compound & space group & system & method & remark & result \\
\hline
clean W(110) surface & - & one impact of a neutral 50 eV Ar atom, target at 0 K, bombarded at 55° to the normal, line of incidence 1.26 and 1.01 Å from two W atoms in the top surface plane, depth zero at the highest host atom, negative on the vacuum side & r²SCAN molecular dynamics & one trajectory, not a mean & lattice kinetic energy of the slab at time 26.1 fs 0.01 eV; lattice kinetic energy of the slab at time 30.4 fs 0.06 eV; lattice kinetic energy of the slab at time 40.1 fs 3.85 eV; lattice kinetic energy of the slab at time 46.3 fs 5.94 eV; lattice kinetic energy of the slab at time 50.8 fs 9.05 eV; lattice kinetic energy of the slab at time 65.3 fs 7.28 eV \\
fluorinated bixbyite Y2O3(111), with 3.1 F per nm² & - & reaction Y* + 3 F* + pyridine(g) → Y vacancy + YF3(py)(g) (py = pyridine) at a top Y atom (originally bonded to 3 O and 3 F), 1.94 nm² cell & r²SCAN+rVV10 & not checked against measurements & overall energy of reaction per atom etched 7.26 eV \\
the gas-phase reaction WF6 + Si(OH)3(Si(OH)3) → W(Si(OH)3)F5 + SiF(OH)3 & - & second reactant: a molecular model of an oxygen vacancy, which is an Si-Si bond; surface modeled: silica & r²SCAN-D4 on a saddle from the learned potential OrbMol-v2 & not checked against measurements; DFT didn't confirm this saddle & singlet transition-state energy without ZPE relative to the free reactants 100.1 kJ mol⁻¹ \\
the intermediate in the aqueous cleavage of the Ge-O bond of Ge(OH)3-OGe(OH)3 (a cluster model of GeO2) by HF2⁻ & - & 2 further explicit waters, etchant at 1 mol/L, associative path; at this point: adduct & ωB97M-V/SMD//B3LYP-D4 & - & Wiberg bond order between the central Ge and the leaving O 0.55; partial charge on the central Ge from IAO population analysis 1.76 e; IAO charge q(O) of the leaving atom -0.95 e; WBI of the newly formed Ge–F bond 0.48 \\
AlN (space group P6_3mc) doped with 6.7×10²⁰ cm⁻³ of Ge replacing 1.39% of the Al atoms & - & periodic dopants in the neutral charge state, lattice vectors of the r2SCAN-relaxed undoped host, spin-orbit effects omitted & TASK on r²SCAN geometries & not checked against measurements; the conduction band edge is ill-defined & shift upon doping of the lowest component of the split minority-spin CBM -0.736 eV; minority-spin CB edge spectral weight in the lowest split component 26 %; energy shift on doping of the second-lowest component of the split conduction band minimum in the minority-spin channel 0.160 eV; minority-spin spectral weight of the second-lowest level of the split conduction band edge 70 % \\
cation-deficient rocksalt Zn$_{0.67}$Mg$_{0.33}$O with 8.33% Sc and 4.17% compensating vacancies on the cation sublattice & - & zero pressure, one Zn$_{26}$Mg$_{16}$Sc$_4$O$_{48}$ SQS & DFT-r2SCAN & not checked against measurements & a-axis lattice parameter 4.261 Å \\
diamond cubic silicon & Fd-3m, no. 227 & gallium–chromium defect pair (Ga$_\text{Si}$–Cr$_\text{i}$), charge +1, spin 2, about Cs symmetry, nucleus: Cr with 1 Ga at 2.46 Å and 9 Si at 2.52 to 2.82 Å, part of the defect and with the most spin & r²SCAN on HSE06 geometries & not checked against measurements & ⁵³Cr quadrupole coupling constant 11.4 MHz \\
interstitial of H within the atomic layer of free-standing single-layer GaSe & - & - & r²SCAN+rVV10+SOC & such values missed their lab check & trap level E$_t$ − E$_v$ (+/-) 1.32 eV; trap depth E$_c$ − E$_t$ (+/-) 1.25 eV; vacuum-aligned ε(+1/-1) -4.74 eV \\